Simulation summary

Calculations on orthorhombic Pt3Cd (Cmmm) with r²SCAN yield a nearest neighbours (Pt–Cd) of 2.81 Å and a nearest neighbours (Pt–Pt) of 2.81 Å.

With r²SCAN, we obtain for cubic Sr3Sc2Si3O12 (Ia-3d) a nearest neighbours (Si–O) of 1.65 Å, a nearest neighbours (Sc–O) of 2.12 Å and a nearest neighbours (Sr–O) of 2.48 Å.

With r²SCAN+U, we obtain for orthorhombic Mn2PuO6 (Pnnm) a nearest neighbours (Pu–O) of 1.86 Å and a nearest neighbours (Mn–O) of 1.90 Å.

With r²SCAN, we obtain for hexagonal BaSn5 (P6/mmm) a nearest neighbours (Sn–Sn) of 2.94 Å and a nearest neighbours (Ba–Sn) of 3.62 Å.

With r²SCAN, we obtain for orthorhombic SnCO3 (stannous carbonate) (Pnma) a nearest neighbours (C–O) of 1.24 Å and a nearest neighbours (Sn–O) of 2.33 Å.

Calculations on monoclinic Cr2Rh5 (C2/c) with r²SCAN yield a nearest neighbours (Cr–Rh) of 2.61 Å.

With r²SCAN, we obtain for monoclinic Ba3Au4In7 (C2/m) a nearest neighbours (Au–In) of 2.81 Å and a nearest neighbours (Ba–Au) of 3.36 Å.

With r²SCAN+rVV10, we obtain for rhombohedral Li2HfI6 (R-3) a nearest neighbours (Hf–I) of 2.85 Å and a nearest neighbours (Li–I) of 2.96 Å.

Calculations on tetragonal HfOS (hafnium oxysulfide) (P4/nmm) with r²SCAN yield a nearest neighbours (Hf–O) of 2.18 Å and a nearest neighbours (Hf–S) of 2.75 Å.

With r²SCAN, we obtain for orthorhombic La2FeCoGe4 (Amm2) a nearest neighbours (Co–Ge) of 2.30 Å, a nearest neighbours (Fe–Ge) of 2.37 Å and a nearest neighbours (La–Ge) of 3.17 Å.

Calculations on monoclinic Li2CeNpSe4 (P2/m) with r²SCAN yield a nearest neighbours (Li–Se) of 2.89 Å, a nearest neighbours (Np–Se) of 2.94 Å and a nearest neighbours (Ce–Se) of 2.97 Å.

Calculations on AcNBr (C2/m) with r²SCAN+rVV10 yield a nearest neighbours (N–N) of 1.44 Å, a nearest neighbours (Ac–N) of 2.46 Å and a nearest neighbours (Ac–Br) of 3.14 Å.

With r²SCAN, we obtain for monoclinic MgTi2O5 (magnesium dititanate) (P2_1) a nearest neighbours (Ti–O) of 1.79 Å and a nearest neighbours (Mg–O) of 1.98 Å.

Calculations on orthorhombic La2Ni3 (Cmcm) with r²SCAN yield a nearest neighbours (Ni–Ni) of 2.34 Å and a nearest neighbours (La–Ni) of 2.89 Å.

Calculations on monoclinic Cs3Sr2NpO6 (C2/m) with r²SCAN+U yield a nearest neighbours (Np–O) of 2.17 Å, a nearest neighbours (Sr–O) of 2.57 Å and a nearest neighbours (Cs–O) of 3.00 Å.

With r²SCAN+U, we obtain for trigonal SrCrReO6 (P312) a nearest neighbours (Re–O) of 1.88 Å, a nearest neighbours (Cr–O) of 1.97 Å and a nearest neighbours (Sr–O) of 2.53 Å.